Simulation summary

[r²SCAN+U] MnMo2O4 [Fd-3m]: largest atomic moment = 4.09 μB, magnetisation = 0.00 T
[DFT-r2SCAN] NiP3O9 [P1]: largest atomic moment = 0.90 μB, magnetisation = 0.06 T, lead of parallel spins over the best other order = 2 meV per magnetic atom
[DFT-r2SCAN] copper monoxide [P6_222]: largest atomic moment = 0.53 μB, magnetisation = 0.00 T, lead of parallel spins over the best other order = -87 meV per magnetic atom; vs measured: CuO (C2/c): ordered moment = 0.6 μB (for Cu, approximate)
[r²SCAN+U] Li3Ni2In3O8 [F222]: largest atomic moment = 1.69 μB, magnetisation = 0.00 T, lead of parallel spins over the best other order = -35 meV per magnetic atom
[DFT-r2SCAN] Cu3Rh4O8 [R-3m] (remark: the magnetic order is undecided): largest atomic moment = 0.16 μB, magnetisation = 0.06 T, size of the spin polarisation at Fermi level = 70 %, lead of parallel spins over the best other order = 0.0 meV per magnetic atom
[DFT-r2SCAN] Fe(OH)3 [Cc]: largest atomic moment = 3.90 μB, magnetisation = 0.00 T, lead of parallel spins over the best other order = -212 meV per magnetic atom
[r²SCAN+rVV10] Cs2CoPdF6 [I4/mmm]: largest atomic moment = 2.48 μB, magnetisation = 0.08 T, lead of parallel spins over the best other order = -195 meV per magnetic atom
[DFT-r2SCAN] V2FeBe3 [P6_3/mmc]: largest atomic moment = 2.05 μB, magnetisation = 0.00 T, size of the spin polarisation at Fermi level = 0.0 %, lead of parallel spins over the best other order = -30 meV per magnetic atom
[DFT-r2SCAN] CeEu2AuO6 [P-1]: largest atomic moment = 6.23 μB, magnetisation = 1.04 T, size of the spin polarisation at Fermi level = 100 %, lead of parallel spins over the best other order = 12 meV per magnetic atom
[r²SCAN+U] FeSiO3 [P-1]: largest atomic moment = 3.41 μB, magnetisation = 0.00 T, lead of parallel spins over the best other order = -9.3 meV per magnetic atom
[r²SCAN+U] PbFe4O2F10 [Amm2]: largest atomic moment = 3.94 μB, magnetisation = 0.00 T, lead of parallel spins over the best other order = -198 meV per magnetic atom
[DFT-r2SCAN] LiCeBi2 [P4/nmm]: largest atomic moment = 1.00 μB, size of the spin polarisation at Fermi level = 0.0 %
[DFT-r2SCAN] Ni4O5 [P-3m1]: largest atomic moment = 1.55 μB, magnetisation = 0.00 T, size of the spin polarisation at Fermi level = 0.0 %, lead of parallel spins over the best other order = -68.6 meV per magnetic atom
[DFT-r2SCAN] Rb2MnH5 [P4/mmm]: largest atomic moment = 2.87 μB, magnetisation = 0.00 T, lead of parallel spins over the best other order = -83 meV per magnetic atom
[DFT-r2SCAN] Y3Co2B2N3 [I4/mmm]: largest atomic moment = 0.12 μB, magnetisation = 0.02 T, size of the spin polarisation at Fermi level = 26 %, lead of parallel spins over the best other order = 1 meV per magnetic atom
[DFT-r2SCAN] Ta2VRe [Fm-3m]: largest atomic moment = 0.80 μB, magnetisation = 0.15 T, size of the spin polarisation at Fermi level = 35 %, lead of parallel spins over the best other order = 0.0 meV per magnetic atom
[DFT (LDA)] ZrVFe4Sn2 [P4/mmm] (remark: the magnetic order is undecided): largest atomic moment = 0.40 μB, magnetisation = 0.00 T, size of the spin polarisation at Fermi level = 0.0 %, lead of parallel spins over the best other order = -2 meV per magnetic atom
[DFT-PBE] V3Cr2C2H4 [I4/mmm]: largest atomic moment = 1.14 μB, magnetisation = 0.00 T, size of the spin polarisation at Fermi level = 0.0 %
[r²SCAN+U] rutile iron dioxide: largest atomic moment = 3.28 μB, magnetisation = 0.00 T, lead of parallel spins over the best other order = -101 meV per magnetic atom
[DFT-r2SCAN] Ba2SrIrO6 [R-3]: largest atomic moment = 1.17 μB, magnetisation = 0.00 T, lead of parallel spins over the best other order = -40 meV per magnetic atom
[DFT-r2SCAN] Ni2TeI [P4mm] (remark: the magnetic order is undecided): largest atomic moment = 0.65 μB, magnetisation = 0.00 T, size of the spin polarisation at Fermi level = 0.0 %, lead of parallel spins over the best other order = -3 meV per magnetic atom
[DFT-r2SCAN] U3Mn2FeGe3 [Imm2] (remark: the magnetic order is undecided): largest atomic moment = 3.85 μB, magnetisation = 0.18 T, size of the spin polarisation at Fermi level = 82 %
[DFT-HSE06] FeScF6 [Fm-3m]: largest atomic moment = 4.15 μB, magnetisation = 0.00 T
[DFT-r2SCAN] Sc6FeSb2 [P-62m]: largest atomic moment = 2.38 μB, size of the spin polarisation at Fermi level = 56 %